[HSE06] MgO in Fm-3m, Au on Mg's site, net spin 1 μB at charge 0 and 0 μB at charge -1 (remark: such barriers missed their lab check, and real ones can be far lower): classical electron-capture energy barrier from the crossing of the configuration-coordinate curves, initial charge 0 = 0.47 eV, Marcus activation energy for electron capture by the defect in charge state 0 = 0.56 eV, activation barrier for capture of a hole at charge -1, Marcus model = 0.76 eV
[HISS] hexagonal La2O3 in P-3m1, N on O's site, net spin 2 μB at charge +3 and 1 μB at charge +2 (remark: one charge is never the lowest (negative U); the host also self-traps holes; such barriers missed their lab check, and real ones can be far lower): height of the crossing point above the initial-state minimum in the configuration coordinate diagram, hole capture at q = +2 = 0.08 eV, activation barrier for capture of a hole at charge +2, Marcus model = 0.08 eV
[HISS] alpha-Al2O3, Te replacing O (TeO), N↑ − N↓ equivalent to 1 μB at q = +3 and 0 μB at q = +2, higher-lying local minimum at q = +2 (remark: one charge is never the lowest (negative U); from an extrapolated curve; such barriers missed their lab check, and real ones can be far lower): height of the crossing point above the initial-state minimum in the configuration coordinate diagram, hole capture at q = +2 = 1.18 eV
[HSE06] 4H-SiC in P63mc, Si on C's site next to interstitial O, on the quasi-cubic site of C, net spin 1 μB at charge +1 and 0 μB at charge 0 (remark: one charge is never the lowest (negative U); from an extrapolated curve; such barriers missed their lab check, and real ones can be far lower): height of the crossing point above the initial-state minimum in the configuration coordinate diagram, hole capture at q = 0 = 0.13 eV
[r2SCAN] wurtzite GaN in P6_3mc, #186, Be replacing Ga adjacent to Zn replacing Ga (BeGa–ZnGa), spin magnetic moments of 1 and 0 μB in charge states +1 and 0, respectively (remark: one charge is never the lowest (negative U); such barriers missed their lab check, and real ones can be far lower): classical electron-capture energy barrier from the crossing of the configuration-coordinate curves, initial charge +1 = 0.51 eV
[DD-r²SCAN] monoclinic HfO2 in P21/c, S on O's site next to a vacancy of O, on the O site with 3 Hf neighbours at a mean 2.08 Å and the O site with 3 Hf neighbours at a mean 2.08 Å, net spin 0 μB at charge +2 and 1 μB at charge +1, in a metastable form at charge +1 (remark: it has rearranged away from the named sites; from an extrapolated curve; such barriers missed their lab check, and real ones can be far lower): classical electron-capture energy barrier from the crossing of the configuration-coordinate curves, initial charge +2 = 0.20 eV
[DD-r²SCAN] cubic BN, Cu-on-B substitution, net spin 1 μB at charge -1 and 0 μB at charge -2 (remark: such barriers missed their lab check, and real ones can be far lower): classical electron-capture energy barrier from the crossing of the configuration-coordinate curves, initial charge -1 = 2.17 eV, Marcus activation energy for electron capture by the defect in charge state -1 = 2.13 eV
[r2SCAN] monoclinic Ga2O3, Li replacing Ga adjacent to interstitial H (Li_Ga–H_i), Ga sublattice position coordinated by 4 O atoms, mean separation 1.84 Å, total spin magnetization 1 μB (charge state 0), 0 μB (charge state -1) (remark: the host also self-traps holes; from an extrapolated curve; such barriers missed their lab check, and real ones can be far lower): height of the crossing point above the initial-state minimum in the configuration coordinate diagram, hole capture at q = -1 = 0.00 eV, activation barrier for capture of a hole at charge -1, Marcus model = 0.02 eV